DFT results

## intermediate of the gas-phase ligand exchange Nb((CH3)3CN)(N(CH3)2)3 + SiH2I2 → Nb((CH3)3CN)(N(CH3)2)2I + SiH2IN(CH3)2, 2S+1 = 1, both reactant-side and product-side bonds present
ωB97M-V//ωB97X-D3(BJ) results
remark: not checked against measurements
enthalpy at 298 K relative to the separated reactants: -47.2 kJ/mol

## clean Rh(111) surface, band of the symmetric N-C stretch of CH3 bonded to N (one mode per cell) at the reacting site before the step NMe2* + H* → HNMe2 (earlier: HNMe2 dissociates at a bond to H), supercell cross-section 1.0 nm²
DFT-PBEsol results
mean length of the stretching bonds: 1.460 Å

## silicon vacancy near the interface of pseudomorphic silicon on Si₀.₇₅Ge₀.₂₅(001), 7.6 Å into Si₀.₇₅Ge₀.₂₅ from interface no. 1, site having 1 Ge and 3 Si atoms as bonding partners
hybrid DFT (HSE06) results
remark: one site in one model; a broken-symmetry spin state; this method missed its lab check
effective correlation energy U (charge +1): 0.14 eV
effective correlation energy U (charge 0): 0.54 eV
effective correlation energy U (charge -1): 0.24 eV

## non-crystalline In-Ga oxide of metal composition In:Ga = 1:2, O atom (bonded to 2 In and 2 Ga; 3.26 Å from the defect) at an O vacancy holding one H (charge +1; as H on metal; the missing O was bonded to 1 In and 2 Ga; nearest metals Ga at 1.7 Å, In at 2.2 Å, Ga at 2.4 Å, In at 3.2 Å and Ga at 3.6 Å)
DFT (r2SCAN) results
remark: such values missed their lab check; a learned potential made the glass
quadrupole coupling C_Q of ¹⁷O: 3.15 MHz
field-gradient asymmetry η: 0.89

## In2O3 (Ia-3) with S on 1.04% of the O sites (4.8×10²⁰ cm⁻³), periodic array of neutral dopants, at the undoped r2SCAN lattice, no spin-orbit coupling
TASK on r2SCAN geometries results
remark: not checked against measurements
calculated mean energy of the impurity band in the gap (above the valence band edge): 0.34 eV
calculated bottom of the impurity band in the gap (above the valence band edge): 0.24 eV
calculated top of the impurity band in the gap (above the valence band edge): 0.44 eV
filling of the impurity band in the gap: 100 %
share on S of the impurity band in the gap: 23 %
share on S's neighbors of the impurity band in the gap: 7 %

## V_O defect in the interface region of a-HfO₂ on a-SiO₂, interface model 2, in the amorphous HfO₂, 1.0 Å away from interface 1
TASK results
remark: one site in one model; shallow levels aren't counted; a lower structure may be missing
stable charge with the Fermi level at the VBM of amorphous HfO2: 2 e
stable charge with the Fermi level at the CBM of amorphous HfO2: 0.00 e

## first transition state (TS1) along the pathway by which HF breaks the Ge–Si bond of GeH₂(SiH₃)-SiH₃ (a cluster representing SiGe) in water, 1 further explicit water, etchant at 1 mol/L, direct path with no adduct; at this point: Ge-F forms, Ge-Si breaks and H transfer
B3LYP-D4/C-PCM results
Ge-Si distance (bond to the leaving group): 3.160 Å
magnitude of the imaginary frequency: 134 cm-1
Ge-F distance (forming bond): 1.909 Å
angle between the forming bond and the bond to the leaving group: 78 degrees

## β-phase Si₃N₄ (0001) surface with areal densities of 6.0 NH₂/nm² and 6.0 NH/nm², band of the Si-N stretch of NH2 bonded to Si (the lower in wavenumber of 2 such; one mode per cell) at the reacting site after the step N-HfCl(NH2)2* + NH3 → N-Hf(NH2)3* + HCl (earlier: HfCl4 binds at N-H and loses Cl as HCl, then NH3 replaces the grafted group's Cl with NH2, releasing HCl (twice)), supercell cross-section 1.5 nm²
r2SCAN+rVV10 results
remark: the product may have lower forms
mean length of the stretching bonds: 1.745 Å
Cartesian force constant between the bond's two atoms (along the bond): 18.1 eV/Å²

## an Al vacancy near the interface of Si3N4 on the polar faces of Al0.25Ga0.75N, 5.8 Å into the Al0.25Ga0.75N from interface 1, the metal face, (0001), of Al0.25Ga0.75N against Si3N4, at a site bonded to 4 N
hybrid DFT (HSE06) results
remark: one site in one model; a broken-symmetry spin state; this method missed its lab check
effective correlation energy U (charge 0): 0.71 eV

## non-crystalline In-Zn oxide of metal composition In:Zn = 2:1, O atom (neighbours In at 2.11 Å (which has 5 O), In at 2.13 Å (5 O), In at 2.14 Å (5 O), Zn at 2.29 Å (3 O); 3.41 Å from the defect) at an O vacancy holding one H (charge -1; as H on metal; the missing O was bonded to 4 In; nearest metals In at 1.7 Å, In at 2.4 Å, In at 2.5 Å, In at 2.5 Å and Zn at 2.8 Å)
r2SCAN ΔSCF results
remark: not checked against measurements; a learned potential made the glass; it may ionize in a larger cell; metals trap two of the electrons, and in HSE06 such forms are almost never as stable as charge +1; includes a lasting rearrangement of the glass; without the cell's charged background, about 0.2 eV higher per unit of positive charge
core-level O 1s binding-energy shift (relative to its element's mean in the defect-free film): 0.21 eV

## hydroxylated α-cristobalite SiO₂(101) (single silanols, 4.9 OH/nm²), band of the torsion of OH bonded to Hf (mixed with the antisymmetric Zr-Cl stretch of Cl bonded to Zr; one mode per cell) at the reacting site after the step Hf-O-H* + ZrCl4 → Hf-O-ZrCl3* + HCl (earlier: HfCl4 binds at O-H and loses Cl as HCl, then H2O replaces the grafted group's Cl with OH, releasing HCl (three times)), supercell cross-section 1.6 nm²
DFT-PBEsol results
remark: not checked against measurements; the product may have lower forms; less sure, as it couples to atoms that were held
infrared intensity (per cell, field normal to the surface): 5.8 km/mol

## IrCl₃ + HCOOH → Ir(HCOO)Cl₂ + HCl protolysis transition state in the gas phase, triplet pathway
ωB97X-D3(BJ) results
H-Cl distance (forming bond): 1.32 Å
H-Cl Mayer bond order (forming bond): 0.87

## bare Ti(0001) surface, ordered monolayer of the carboxylic acid C5H10O2 (R-COOH → RCOO* + ½ H2, R = butyl), 5.39 molecules/nm², 2 per cell
rev-vdW-DF2 results
remark: not checked against measurements; r2SCAN+rVV10's magnetism here may be an artefact
work function of the uncoated surface: 4.59 eV

## wurtzite GaN [P63mc], As on N's site next to Sc on Ga's site, charge +2, spin 1, about Cs symmetry, nucleus: Sc with 4 N at 2.04 to 2.26 Å, 1 As at 2.52 Å and 3 Ga at 2.73 Å, part of the defect, 2.52 Å from the atom with the most spin
r2SCAN on HSE06 geometries results
remark: transition-metal guests' couplings missed their lab check
isotropic ⁴⁵Sc hyperfine coupling a: -12.2 MHz
axial ⁴⁵Sc hyperfine coupling b (A∥ = a + 2b): -1.00 MHz

## tantalum mononitride [P6̄2m, #189], ε phase, (112̄0)[0001] shear, other stress components relaxed
DFT (r2SCAN) results
volume change (at 1.4% shear strain): 0.0 %
volume change (at 3.5% shear strain): 0.1 %
volume change (at 7% shear strain): 0.4 %
volume change (at 10.5% shear strain): 0.9 %
volume change (at 14% shear strain): 1.6 %
volume change (at 17.5% shear strain): 2.5 %

## otherwise H-passivated (110) surface of Si, band of the umbrella of CH3 bonded to Si (one mode per cell) at the reacting site after the step SiH3CH3(g) → SiH2CH3* + H* (at two bonded surface atoms (bare Ge and bare Ge)), supercell cross-section 1.3 nm²
r2SCAN+rVV10 results
remark: the product may have lower forms
harmonic wavenumber: 1266 cm-1
harmonic wavenumber with D in place of H: 994 cm-1

## the reaction CF3C(O)O* → CF3CO* + O* on Ir(100)
harmonic transition-state theory on RPBE//rev-vdW-DF2 results
log10 of the forward rate constant in s⁻¹ (200 °C): 2.7
log10 of the forward rate constant in s⁻¹ (300 °C): 4.4
log10 of the forward rate constant in s⁻¹ (400 °C): 5.6
log10 of the backward rate constant in s⁻¹ (300 °C, per site at unit coverages): 7.0

## GaAl₇N₈ [Cm, #8], Ce substituting for Al, alloy with ordered site occupancy, 4b crystallographic site with 4 adjacent nitrogen atoms, 1.89 Å away on average
DFT (r2SCAN) results
remark: the spin is unsure
unpaired electrons (charge +1): 0.0
unpaired electrons (charge 0): 1
unpaired electrons (charge -1): 2
local moment on the Ce atom (charge 0, in its PAW sphere): 0.85 μB
local moment on the Ce atom (charge -1, in its PAW sphere): 1.22 μB

## In-Ga-Zn oxide (amorphous, 3:2:1 metal atomic ratio), Zn atom (bonded to 5 O; 3.72 Å from the defect) at an O vacancy holding one H (charge -1; as H on metal; the missing O was bonded to 2 In, 1 Ga and 1 Zn; nearest metals Ga at 1.6 Å, In at 2.1 Å, In at 2.2 Å, Zn at 2.9 Å and Zn at 3.0 Å)
HSE06 on r2SCAN geometries results
remark: such values missed their lab check; a learned potential made the glass; it may ionize in a larger cell; metals trap two of the electrons, and in HSE06 such forms are almost never as stable as charge +1
quadrupole coupling C_Q of ⁶⁷Zn: 7.0 MHz

## rhodium aluminide [Pm3̄m, #221], Ti diffusing by the vacancy mechanism, at a Rh lattice site with a paired Rh vacancy, rich limits bounded by the pure elements or by spontaneously forming vacancies, no competing compounds included
RPBE on r2SCAN geometries results
remark: the same calculation in r2SCAN missed its lab check; an upper bound; diffusion in real samples may be far faster
activation energy of diffusion with equilibrium vacancies (Rh-rich): 4.72 eV
activation energy of diffusion with equilibrium vacancies (Al-rich): 3.13 eV

## Zr-for-Ti substitution at one site 4.2 Å below the TiN(100) surface
rev-vdW-DF2 results
remark: this method missed its lab check on pure metals
substitution energy (Zr taken from solid Zr, Ti returned to solid Ti): 0.54 eV

## cleavage of hydrogen from surface-bound AlHF₂, with AlF₂ and H both staying adsorbed, on NiAl(100) terminated by aluminum
r2SCAN+rVV10//rev-vdW-DF2 results
remark: this method puts whole depositions too far uphill
reaction energy (each species adsorbed separately): 0.10 eV

## non-crystalline Ga-Zn oxide of metal composition Ga:Zn = 1:5, O atom (bonded to 1 Ga and 3 Zn; 3.00 Å from the defect) at an O vacancy (charge 0; the missing O was bonded to 2 Ga and 1 Zn; nearest metals Ga at 1.3 Å, Ga at 1.5 Å, Zn at 2.6 Å, Zn at 3.1 Å and Zn at 3.1 Å)
DFT (r2SCAN) results
remark: such values missed their lab check; a learned potential made the glass
quadrupole coupling C_Q of ¹⁷O: 1.35 MHz
field-gradient asymmetry η: 0.52

## reaction Ru(EtCp)(dmpd)* → Ru(cyclo[C(CHCH3)CHCHCHCH])(dmpd)* + H* on Ru(0001) precovered with 7.5 CO per nm², 1.59 nm² cell, dmpd: 2,4-dimethylpentadienyl
harmonic transition-state theory on RPBE//rev-vdW-DF2 results
remark: may be too fast, as any rise to the separated fragments isn't counted; the reactant is unbound in this method, so this means little
log10 of the forward rate constant in s⁻¹ (200 °C): 9.2
log10 of the forward rate constant in s⁻¹ (300 °C): 10.0
log10 of the forward rate constant in s⁻¹ (400 °C): 10.5

## polar orthorhombic (Pca21) Hf0.5Zr0.5O2 with Be on 3.12% of the cation sites and compensating vacancies on 1.56% of the O sites, (001) film at -2% biaxial strain, one quasi-random Zr16Hf15BeO63 cell, uniform polarization reversal with oxygen crossing the cation planes, through Pbcm
HSE06 on r2SCAN+rVV10 geometries results
remark: not checked against measurements
switching barrier: 144.6 meV per formula unit

## monoclinic hafnia [P2₁/c, #14], complex of Si substituting for Hf and Sc substituting for Hf, charge-state-specific ground-state geometry
hybrid DFT (HSE06) results
remark: not checked against measurements
lowest principal value of the elastic dipole (positive if it expands the crystal) (charge -1, Fermi level at the valence band top): -17.4 eV
middle principal value of the elastic dipole (positive if it expands the crystal) (charge -1, Fermi level at the valence band top): 1.9 eV
highest principal value of the elastic dipole (positive if it expands the crystal) (charge -1, Fermi level at the valence band top): 8.9 eV

## reaction [Ba(H₂O)₉]²⁺ + C₆H₄O₂²⁻ ⇌ [Ba(C₆H₄O₂)(H₂O)₆] + 3 H₂O in aqueous solution, ligand, in any protonation state: catecholate
r2SCAN-D4/SMD//B3LYP-D4 with no outer waters results
remark: the same calculation in ωB97M-V/SMD missed its lab check; the method's mean absolute error on like measurements is 10.1 log units
log10 of the binding constant at 25 °C: 12.3

## free-standing (010) slab of nonpolar orthorhombic (Pbcn) ZrO₂ with 6 cation layers, reference cell for hkl: 5.0 × 5.6 × 5.2 Å, adsorbate loading per face: 1 H₂O per 26 Å²
r2SCAN+rVV10 results
remark: not checked against measurements; the Pbcn crystal isn't quite a minimum; it may have no barrier to the lower form; sensitive to the arrangement of H; only metastable; the k-mesh can miss a band edge
ionisation energy (mean of both faces): 7.39 eV
electron affinity (mean of both faces): 2.58 eV
calculated band gap (counting any surface states): 4.81 eV

## gas-phase ion-pair formation e⁻ + SiCl2(NMe2) → SiCl2⁻ + NMe2⁺ (rearranged) + e⁻
B2GP-PLYP-D3(BJ)//ωB97X-D3(BJ) results
remark: not checked against measurements
thermochemical threshold energy at 0 K: 6.90 eV

## rutile SnO2 [P42/mnm], Ir on Sn's site, net spin 2 μB at charge +1 and 1 μB at charge 0
hybrid DFT (HSE06) results
remark: such values missed their lab check
emission width at 0 K (hole capture at charge 0): 0.48 eV

## sapphire (aluminum oxide), Tc substituting for Al, charge +3, spin 1/2, about C1 symmetry, nucleus: O with 3 Al at 1.91 to 2.12 Å and 1 Tc at 1.95 Å, 1.95 Å from the atom with the most spin
DD-PBE0 on HSE06 geometries results
isotropic ¹⁷O hyperfine coupling a: 0.97 MHz
axial ¹⁷O hyperfine coupling b (A∥ = a + 2b): -5.17 MHz
quadrupole coupling eQVzz/h of ¹⁷O: -3.04 MHz
net spin on the atom (in its Voronoi cell): 0.023 electrons

## first transition state in the aqueous cleavage of the Si-N bond of Si(NH₂)F₂-NHSiH₃ (a cluster model of silicon nitride) by HF₂⁻ with NH₄⁺, 3 further explicit waters, etchant at 1 mol/L, its parts already together, associative path; at this point: Si-F forms
ωB97M-V/SMD//B3LYP-D4 results
Si-N Wiberg bond order (bond to the leaving group): 0.81
intrinsic atomic orbital charge on the central Si: 1.94 e
intrinsic atomic orbital charge on the leaving N: -1.20 e
Si-F Wiberg bond order (forming bond): 0.13